Formula  Space group  Functional  Remark  Result
cubic Ga8BiAs7  F-43m, No. 216  DFT-HSE06  -  theoretical Eg (with SOC) 0.33 eV
tetragonal Sc4Bi2O  I4/mmm, No. 139  DFT-r2SCAN  -  formation energy -1.36 eV per atom
orthorhombic Mg3In4  Cmmm, No. 65  r2SCAN+rVV10  -  ρ 5.51 g/cm3; decomposition energy (negative if stable) -3 meV atom⁻¹; E_coh 2.41 eV per atom; DOS at the Fermi level 0.35 per eV per atom
spinel HgIn2S4(210)  -  r2SCAN+rVV10  -  surface energy 0.65 J/m2
NbIr3PdAl  C2/m  DFT-r2SCAN  -  formation energy -0.71 eV per atom
tetragonal Hf2TiGeO8  I-4, No. 82  r2SCAN+rVV10, averaged at 300 K  -  average hole effective mass 2.66 mₑ
triclinic RbKNa2Bi2Si2O7(CO3)2  P1, No. 1  r2SCAN+rVV10  -  CB to CB+1 separation ΔE at the CBM k-point 0.46 eV; minimum energy spacing between the highest and second-highest valence bands near the band edge 0.00 eV; lowest hole effective mass in any crystal direction 8.84 mₑ; highest hole effective mass in any crystal direction 48.4 mₑ; splitting between the spin-up and spin-down valence band maxima 0.00 eV; splitting between the top two valence bands at the VBM 0.06 eV
tetragonal Na2Ag5CuO8  P-4m2, No. 115  DFT-r2SCAN  -  mass of O2 liberated in step 1 per unit mass of starting material 2.7 %
hexagonal Ti5Sn2N4  P-6m2, No. 187  DFT-r2SCAN  -  magnetic moment per atom 0.00 μB/atom
MnSiO3  C2/c  DFT-HSE06  -  largest site-resolved magnetic moment 4.24 μ_B; μ0M 0.00 T; E(lowest non-FM order) − E(FM) -23 meV per magnetic atom
monoclinic Cs2Na2SnSi11As10P2  Pm, No. 6  r2SCANh  -  theoretical Eg 2.09 eV
tetragonal V5B6  I4_1/amd, No. 141  DFT-r2SCAN  -  ρ 5.60 g/cm3; decomposition energy (negative if stable) 4 meV atom⁻¹; E_coh 6.39 eV per atom; DOS at the Fermi level 0.33 per eV per atom
tetragonal Cs7LiPt4Br8Cl16  P-4m2, No. 115  HSEsol  -  theoretical Eg 2.76 eV
SrCaNd2Ga2O8  P21  DFT-HSE06  4f levels left out  theoretical Eg (direct) 5.55 eV
Na7Mg8Au7HfSn3Sb2O28  P1  DFT-r2SCAN  -  modulus of rigidity 53 GPa; Young's modulus E 137 GPa
monoclinic Pd3AuNb2Te12  Pm, No. 6  r2SCAN+rVV10  -  atomic volume 25.9 A^3/atom
triclinic MnReO5  P-1, No. 2  r2SCAN, with faces that a learned potential relaxed and DFT didn't  -  formation energy of a 5 nm nanoparticle from MLIP-relaxed slabs (no DFT relaxation) -1.760 eV per atom
Ag3SiH2I3  P21/m  DFT-r2SCAN  -  theoretical Eg 1.46 eV
orthorhombic Na2SrTeI2  Pmmn, No. 59  r2SCAN+rVV10, without spin-orbit coupling, averaged at 300 K, over all directions  -  average hole effective mass 0.94 mₑ
tetragonal Mg6ScZr5N12  I-4m2, No. 119  DFT-r2SCAN  -  modulus of rigidity 129 GPa; Young's modulus E 317 GPa
tetragonal BaMn3Co8Si3P2  P4/mmm, No. 123  DFT-r2SCAN  -  ρ 6.85 g/cm3; decomposition energy (negative if stable) 24 meV atom⁻¹; E_coh 4.71 eV per atom; DOS at the Fermi level 0.39 per eV per atom
tetragonal SrSc5As5S  P4/mmm, No. 123  DFT-r2SCAN  -  compression modulus 79 GPa
orthorhombic La2NiCu2  Cmcm, No. 63  DFT-r2SCAN  -  atomic volume 21.7 A^3/atom
monoclinic BaPa2O6  C2/m, No. 12  DFT-r2SCAN  without LO-TO splitting  maximum zone-center phonon frequency (no LO-TO splitting) 670 cm-1